Simulation summary

With ωB97M-V//ωB97X-D3(BJ), we obtain for the gas-phase EI fragmentation Al(SiH₃)Cl₂ + e⁻ → [Al(SiH₃)Cl]⁺ + Cl + 2e⁻ (remark: not checked against measurements) a thermochemical threshold energy at 0 K of 11.71 eV.
Calculations on the reaction O-[C3H9Si]* + HfCl4 → O-HfCl3* + [C3H9Si]Cl at a full inhibitor layer of (dimethylamino)trimethylsilane (bound by SiMe3(NMe2) + H* → SiC3H9* + C2H7N; 2.8 per nm²) on Cu₂O(100) surface bearing 5.6 bridging OH groups per nm², representing the native oxide of copper (surface cell area 1.43 nm², p = 10 Pa) with transition-state theory on r2SCAN+rVV10 (remark: not checked against measurements; with estimated vibrations) yield a log10 of the prefactor of the reaction from the adsorbed state in s⁻¹ (250 °C) of 11.0 and a log10 of the rate constant of the reaction from the adsorbed state in s⁻¹ (250 °C) of -8.5.
With r2SCAN+rVV10, we obtain for Pt(MeCp)Me3 adsorbed on hydroxylated rutile SnO2(110), with 4.7 terminal OH and 4.7 bridging OH per nm² (molecular adsorption, coverage 0.78 nm⁻²) (remark: the gap nearly closes, so it's sensitive to the cell and method) a shortest nonbonded distance from adsorbate H to surface O of 2.56 Å.
Calculations on gamma-ZrH (space group P42/mmc) with rev-vdW-DF2 yield a shortest H-H distance of 2.500 Å, a shortest H-Zr distance of 2.038 Å and a shortest Zr-Zr distance of 3.219 Å.
Calculations on initially bare Mo(110), after adsorbing 3.6 Cl per nm² (0.84 nm² cell) with RPBE//r2SCAN+rVV10 (remark: r2SCAN+rVV10 missed its lab check on level shifts) yield a work function of 4.32 eV and a change in work function from the unmodified surface of -0.06 eV.
With DFT-HSE06, we obtain for near-interface oxygen vacancy in a-SiO₂/a-InGaZnO₄, structural model 2 (5.4 Å into the amorphous SiO2 from interface 1, total charge 0, reaction: Si-Si + H2S → Si-SH + H-Si) (remark: one path at one site in one model; an end point may not be fully relaxed; not checked against measurements) an energy of the initial state relative to the neutral site alone and H2S in the gas of 0.42 eV, an energy of the transition state relative to the neutral site alone and H2S in the gas of 2.59 eV and an energy of the final state relative to the neutral site alone and H2S in the gas of 0.80 eV.
Calculations on an erbium atom occupying a tantalum lattice site in B-Ta₂O₅ with DD-RSH-CAM (remark: 4f levels left out) yield a transition level above valence band (0/-1) of 1.61 eV, a transition level below conduction band (0/-1) of 4.04 eV, a transition level above valence band (-1/-2) of 2.06 eV and a transition level below conduction band (-1/-2) of 3.60 eV.
Calculations on a selenium atom occupying an oxygen lattice site in o-HfO₂ (space group Pca2₁) (4a site, nearest neighbours 3 Hf + 1 O, d_avg = 2.21 Å) with G₀W₀@r2SCAN + r2SCAN relaxation energies (remark: the host's gap may be too narrow; the carriers probably lie mostly on the host's atoms; not converged with the cell's size; not checked against measurements) yield a transition level above valence band (+2/0) of 2.14 eV.